Calculated properties

| compound | functional | remark | result |
|---|---|---|---|
| CuPd (110)/Sr-terminated SrSnO3 (010) interface | r2SCAN+rVV10 | this method failed a lab check: a work of adhesion's change between two substrates | work of separation (WoS) 1.00 J m-2; W_adh (upper limit 2 × metal surface energy) 1.00 J m-2; Young's contact angle 119 degrees |
| Ni3S2 (01-12) [R32]/Bi2Se3 (0001) [R-3m] | r2SCAN+rVV10 | this method failed a lab check: work of separation | work of interfacial separation 1.20 J m-2 |
| HfS2 (0001) [P-3m1]/CdTe (110) [F-43m] | r2SCAN+rVV10 | - | work of interfacial separation 0.19 J m-2; minimum distance across the interface d_min 3.55 Å; dipole potential step across the interface 0.10 eV |
| HfGeTe4 (010) [Cmc2_1]/AlP (110) [F-43m] | r2SCAN+rVV10 | - | work of interfacial separation 0.39 J m-2; minimum distance across the interface d_min 2.92 Å; dipole potential step across the interface -0.71 eV |